Calculated properties

| Crystal | Space group | System | Functional | Remark | Formation energy E_f [eV] |
|---|---|---|---|---|---|
| AlGa2InAs4 | I-4 | neutral aluminum on the indium site (Al_In), relative to the pure elements, supercell of 32 atoms | SevenNet-0 (machine-learned potential) | - | -0.51 |
| Li4HF3 | Pm-3m | neutral fluorine monovacancy (V_F), relative to the pure elements, supercell of 32 atoms | DFT (PBEsol) | - | 6.87 |
| Ge5Si2C | Cmm2 | neutral copper interstitial defect (Cu_i), relative to the pure elements, supercell of 32 atoms | DFT-LDA | doubtful: it includes the strain energy of another functional's geometry | 0.94 |
| PbCd3Se3Te | Pmm2 | neutral Cd vacancy (next to 2 Se and 2 Te), 32-atom cell, from the pure elements | r2SCAN+SOC | doubtful: it includes the strain energy of another functional's geometry | 2.42 |
| CuCo4Nb | F-43m | neutral copper monovacancy (V_Cu), relative to the pure elements, supercell of 24 atoms | PET-OMat-S (machine-learned potential) | - | 1.87 |
| CoCdC2O6 | R-3 | neutral oxygen monovacancy (V_O), relative to the pure elements, supercell of 40 atoms | HSE06 hybrid DFT | - | 4.56 |
| Mn2MgP2O8F2 | P1 | neutral manganese monovacancy (V_Mn) (site 2 of 2), relative to the pure elements, supercell of 30 atoms | DFT (PBEsol) | doubtful: the cell isn't fully relaxed | 5.11 |
| Zn5SSe2Te2 | Cm | neutral Te interstitial, 30-atom cell, from the pure elements | r2SCAN meta-GGA | - | 2.75 |
| In2Li2STe3 | C2 | neutral sulfur on the tellurium site (S_Te) (site 1 of 2), relative to the pure elements, supercell of 32 atoms | MACE-MPA-0 (machine-learned potential) | - | -0.37 |
| MoW6Ta5 | Immm | neutral tantalum on the tungsten site (Ta_W) (next to 1 Mo and 7 Ta), relative to the pure elements, supercell of 24 atoms | optPBE-vdW | doubtful: it includes the strain energy of another functional's geometry | 0.29 |
| CaP2O4H4 | C2/c | neutral oxygen monovacancy (V_O) (2-fold site), relative to the pure elements, supercell of 44 atoms | SevenNet-l3i5+D3(BJ) (machine-learned potential) | doubtful: it relaxed to a cell whose proportions differ from the given one's by over 8% | 4.27 |
| MgHg3Te4 | Pmn21 | neutral Mg vacancy, 32-atom cell, from the pure elements | rev-vdW-DF2 | doubtful: it includes the strain energy of another functional's geometry | 2.55 |
| Al4Ga3P7 | R3 | neutral aluminum monovacancy (V_Al) (site 1 of 2), relative to the pure elements, supercell of 28 atoms | PET-OMat-S+D3(BJ) (machine-learned potential) | - | 5.08 |
| Ni5Pt7 | P2/m | neutral platinum monovacancy (V_Pt) (next to 7 Ni and 5 Pt), Pt-rich environment, 24 atoms per supercell | MACE-MPA-0 (machine-learned potential) | - | 1.49 |
| In5GaSe4S2 | P3m1 | neutral S vacancy (site 2 of 2), 36-atom cell, from the pure elements | r2SCAN+rVV10 | - | 2.87 |
| La2GeMoO8 | I-4 | neutral O vacancy (next to 1 Ge), 24-atom cell, from the pure elements | WC | doubtful: it includes the strain energy of another functional's geometry | 3.65 |
| Sc3N2 | P-3m1 | neutral scandium monovacancy (V_Sc) (3-fold site), Sc-rich environment, 35 atoms per supercell | r2SCAN meta-GGA | - | 3.15 |
| InGa5PSb5 | P3m1 | neutral Ga vacancy (site 5 of 5), 36-atom cell, from the pure elements | optPBE-vdW | doubtful: it includes the strain energy of another functional's geometry | 1.24 |
| Ir6YGe3Si | P-6m2 | neutral silicon on the germanium site (Si_Ge), relative to the pure elements, supercell of 33 atoms | PET-OMAD-S (machine-learned potential) | - | -0.87 |
| Cu3Co3Te8 | R-3m | neutral copper on the tellurium site (Cu_Te) (next to 2 Co and 2 Cu), relative to the pure elements, supercell of 28 atoms | HSE06 hybrid DFT | doubtful: it includes the strain energy of another functional's geometry | 2.04 |
| AmOBr | P4/nmm | neutral Cu interstitial, 24-atom cell, from the pure elements | DFT (PBEsol) | doubtful | 0.95 |
| Hg3MgSe2Te2 | Cmm2 | neutral tellurium on the selenium site (Te_Se), relative to the pure elements, supercell of 32 atoms | PET-OMat-S (machine-learned potential) | - | 0.23 |
| HfTa3C4 | I4/mmm | neutral Hf vacancy, 32-atom cell, from the pure elements | HSE06 hybrid DFT | doubtful: it includes the strain energy of another functional's geometry | 5.70 |
| lacroixite (AlNaPO4F) | - | neutral fluorine monovacancy (V_F), relative to the pure elements, supercell of 48 atoms | HSE06 hybrid DFT | - | 6.86 |